Calculations on the step in which adsorbed CH₂ and adsorbed O react to give adsorbed CH and adsorbed OH on Ir(211) with harmonic transition-state theory on RPBE//rev-vdW-DF2 yield a log10 k_fwd (s⁻¹ per site, unit coverages) at 200 °C of -6.3, a log10 k_fwd (s⁻¹ per site, unit coverages) at 300 °C of -3.0, a log10 k_fwd (s⁻¹ per site, unit coverages) at 400 °C of -0.7 and a log10 of the reverse reaction rate per site in s⁻¹ at unit coverages and 300 °C of -2.6.
Calculations on CH₂CCHCCH* → CHCCHCCH* + H* on the Al-terminated RuAl(100) surface with harmonic transition-state theory on optB88-vdW//rev-vdW-DF2 (remark: the same calculation in rev-vdW-DF2 missed its lab check on barriers) yield a log10(k_1/s⁻¹), forward step, T = 200 °C of 3.9, a log10(k_1/s⁻¹), forward step, T = 300 °C of 5.5, a log10(k_1/s⁻¹), forward step, T = 400 °C of 6.7, a log10 of the reverse reaction rate per site in s⁻¹ at unit coverages and 300 °C of 4.9 and a log10 of the reactive sticking probability at 300 °C of 0.0.
Calculations on the reaction (EtCp)* → cyclo[C(CH2CH3)CCHCHCH]* + H* on Ru(10-15) with harmonic transition-state theory on optB88-vdW//rev-vdW-DF2 (remark: the same calculation in rev-vdW-DF2 missed its lab check on barriers) yield a log10(k_1/s⁻¹), forward step, T = 200 °C of 7.9, a log10(k_1/s⁻¹), forward step, T = 300 °C of 8.8, a log10(k_1/s⁻¹), forward step, T = 400 °C of 9.5 and a log10 of the reverse reaction rate per site in s⁻¹ at unit coverages and 300 °C of 6.5.
Calculations on the reaction Ti(N(CH3)2)2CpN* → Ti(N(CH3)2)2(Cp)* + N* on N/Ti-terminated TiN(100) with harmonic transition-state theory on RPBE//rev-vdW-DF2 (remark: a much lower path may exist; DFT didn't follow the whole path) yield a log10(k_1/s⁻¹), forward step, T = 200 °C of -13.0, a log10(k_1/s⁻¹), forward step, T = 300 °C of -8.6, a log10(k_1/s⁻¹), forward step, T = 400 °C of -5.4 and a log10 of the reverse reaction rate per site in s⁻¹ at unit coverages and 300 °C of 5.3.
Calculations on the reaction CH3C(CH)CH3* → CH3C(C)CH3* + H* on Rh(111) with harmonic transition-state theory on optB88-vdW//rev-vdW-DF2 (remark: the same calculation in rev-vdW-DF2 missed its lab check on barriers) yield a log10(k_1/s⁻¹), forward step, T = 200 °C of 12.3, a log10(k_1/s⁻¹), forward step, T = 300 °C of 12.4, a log10(k_1/s⁻¹), forward step, T = 400 °C of 12.6 and a log10 of the reverse reaction rate per site in s⁻¹ at unit coverages and 300 °C of 7.5.
Calculations on the reaction CCCC* → 2 C2* on Mo(110) with harmonic transition-state theory on r2SCAN+rVV10//rev-vdW-DF2 (remark: the same calculation in rev-vdW-DF2 missed its lab check on barriers) yield a log10(k_1/s⁻¹), forward step, T = 200 °C of 6.8, a log10(k_1/s⁻¹), forward step, T = 300 °C of 7.9, a log10(k_1/s⁻¹), forward step, T = 400 °C of 8.7 and a log10 of the reverse reaction rate per site in s⁻¹ at unit coverages and 300 °C of -1.0.
Calculations on the reaction SiH4* + F* → SiH3* + HF* on Mo/Si-terminated tetragonal MoSi2(110) with harmonic transition-state theory on rev-vdW-DF2 (remark: this method missed its lab check on barriers) yield a log10 k_fwd (s⁻¹ per site, unit coverages) at 200 °C of 1.1, a log10 k_fwd (s⁻¹ per site, unit coverages) at 300 °C of 3.1, a log10 k_fwd (s⁻¹ per site, unit coverages) at 400 °C of 4.5 and a log10 of the reverse reaction rate per site in s⁻¹ at unit coverages and 300 °C of 11.6.
Calculations on the reaction of adsorbed SiF with adsorbed H to give adsorbed HF and adsorbed Si on the Si-terminated (101̄2) surface of NbSi₂ with harmonic transition-state theory on rev-vdW-DF2 (remark: this method missed its lab check on barriers) yield a log10 k_fwd (s⁻¹ per site, unit coverages) at 200 °C of -10.7, a log10 k_fwd (s⁻¹ per site, unit coverages) at 300 °C of -6.5, a log10 k_fwd (s⁻¹ per site, unit coverages) at 400 °C of -3.6 and a log10 of the reverse reaction rate per site in s⁻¹ at unit coverages and 300 °C of 8.2.
Calculations on the reaction CHOH* → COH* + H* on Ni/Si-terminated NiSi(010) (axes b < a < c) with harmonic transition-state theory on rev-vdW-DF2 (remark: this method missed its lab check on barriers) yield a log10(k_1/s⁻¹), forward step, T = 200 °C of 4.7, a log10(k_1/s⁻¹), forward step, T = 300 °C of 6.3, a log10(k_1/s⁻¹), forward step, T = 400 °C of 7.5 and a log10 of the reverse reaction rate per site in s⁻¹ at unit coverages and 300 °C of 7.5.
With harmonic transition-state theory on r2SCAN+rVV10//rev-vdW-DF2, we obtain for the reaction Ti(CH3CH(CH3)O)3* → Ti(CH3CH(CH3)O)2* + CH3CH(CH3)O* on Al-terminated γ-TiAl(110) (remark: the same calculation in rev-vdW-DF2 missed its lab check on barriers; the energy of spin polarization is rev-vdW-DF2's; the program warned about an electronic state; the slab's lower magnetic state isn't used) a log10(k_1/s⁻¹), forward step, T = 200 °C of 1.0, a log10(k_1/s⁻¹), forward step, T = 300 °C of 3.0, a log10(k_1/s⁻¹), forward step, T = 400 °C of 4.3 and a log10 of the reverse reaction rate per site in s⁻¹ at unit coverages and 300 °C of 7.7.
Calculations on the reaction CNC(CH2)NC* → CH2CNC* + CN* on Ni(111) with harmonic transition-state theory on RPBE//rev-vdW-DF2 yield a log10(k_1/s⁻¹), forward step, T = 200 °C of -6.9, a log10(k_1/s⁻¹), forward step, T = 300 °C of -3.4, a log10(k_1/s⁻¹), forward step, T = 400 °C of -0.9 and a log10 of the reverse reaction rate per site in s⁻¹ at unit coverages and 300 °C of 7.4.
Calculations on SiHCl₂* → SiCl₂* + H* on Ru/Si-terminated RuSi(110) with the CsCl structure with harmonic transition-state theory on RPBE//rev-vdW-DF2 yield a log10(k_1/s⁻¹), forward step, T = 200 °C of 8.9, a log10(k_1/s⁻¹), forward step, T = 300 °C of 9.8, a log10(k_1/s⁻¹), forward step, T = 400 °C of 10.4 and a log10 of the reverse reaction rate per site in s⁻¹ at unit coverages and 300 °C of 10.5.
Calculations on BHOC(CF₃)(CHC(CF₃)(O))* → hfac* + BH* on Cu(111) (hfac: hexafluoroacetylacetonate) with harmonic transition-state theory on rev-vdW-DF2 (remark: this method missed its lab check on barriers) yield a log10(k_1/s⁻¹), forward step, T = 200 °C of 1.6, a log10(k_1/s⁻¹), forward step, T = 300 °C of 3.8, a log10(k_1/s⁻¹), forward step, T = 400 °C of 5.3 and a log10 of the reverse reaction rate per site in s⁻¹ at unit coverages and 300 °C of 9.9.
With harmonic transition-state theory on rev-vdW-DF2, we obtain for the reaction CHCHCHCHCH* → CHCHCCHCH* + H* on Ni-terminated δ-Ni2Si(100) (axes b < a < c) (remark: this method missed its lab check on barriers) a log10(k_1/s⁻¹), forward step, T = 200 °C of 5.1, a log10(k_1/s⁻¹), forward step, T = 300 °C of 6.5, a log10(k_1/s⁻¹), forward step, T = 400 °C of 7.5 and a log10 of the reverse reaction rate per site in s⁻¹ at unit coverages and 300 °C of 5.4.
With harmonic transition-state theory on optB88-vdW//rev-vdW-DF2, we obtain for the reaction PF* → F* + P* on Mo/N-terminated β-Mo2N(001) (remark: the same calculation in rev-vdW-DF2 missed its lab check on barriers; the saddle is mainly another motion than the bond's breaking) a log10(k_1/s⁻¹), forward step, T = 200 °C of 8.3, a log10(k_1/s⁻¹), forward step, T = 300 °C of 9.0, a log10(k_1/s⁻¹), forward step, T = 400 °C of 9.5 and a log10 of the reverse reaction rate per site in s⁻¹ at unit coverages and 300 °C of -1.8.
Calculations on CH₃NH₂* → CH₂NH₂* + H* on the Si-terminated NiSi₂(111) surface with harmonic transition-state theory on optB88-vdW//rev-vdW-DF2 (remark: the same calculation in rev-vdW-DF2 missed its lab check on barriers) yield a log10(k_1/s⁻¹), forward step, T = 200 °C of -6.3, a log10(k_1/s⁻¹), forward step, T = 300 °C of -2.8, a log10(k_1/s⁻¹), forward step, T = 400 °C of -0.4, a log10 of the reverse reaction rate per site in s⁻¹ at unit coverages and 300 °C of -1.6 and a log10 of the reactive sticking probability at 300 °C of -10.7.